Crystal; Case; Functional; Remark; Result
α-cristobalite SiO2(101) surface with 4.9 single silanol groups/nm²; "reaction Sn-O-H* + SiH(NMe2)3 → Sn-O-SiH(NMe2)2* + HNMe2 (next cycle's ligand exchange; following O-H* + SnCl4 → O-SnCl3* + HCl and then O-SnCl3* + H2O → O-SnCl2(OH)* + HCl and then O-SnCl2(OH)* + H2O → O-SnCl(OH)2* + HCl and then O-SnCl(OH)2* + H2O → O-Sn(OH)3* + HCl; the grafted Sn is bonded to one O and one OH of the surface), cell area 1.63 nm²"; HSE06-D3(BJ)//r²SCAN+rVV10 with a ωB97M-V cluster correction; "r2SCAN+rVV10 missed its lab check on barriers; a lower path may exist; the barrier may be largely the molecule's release from another site; the starting surface has a lower form"; "forward barrier from the adsorbed state 0.49 eV; E(TS) − E(separated reactants) -0.63 eV; E_a,rev (from adsorbed products) 1.44 eV; largest energy rise from any state to any later state along the reaction coordinate, including product desorption 0.73 eV"
Ge(100)-(2×1):Br with one Br per dimer atom; etch step Br2(g) → Br (on a further Ge) + Br (on the site's neighbour Ge and the site's own Ge), with the surface's Ge-Ge (the named bond) parted (the first reaction of Br2 near the Ge-Ge back bond of (*Ge)2(*GeBr)GeBr), cell area 1.28 nm²; r²SCAN+rVV10; "this method missed its lab check on barriers; a higher saddle may lie on the way; another bond may react more easily"; "forward barrier from the adsorbed state 1.06 eV; ΔE‡ measured from the separated reactants 0.80 eV; E_a,rev 1.09 eV; overall barrier height (largest energy of any state relative to any preceding state) 1.06 eV"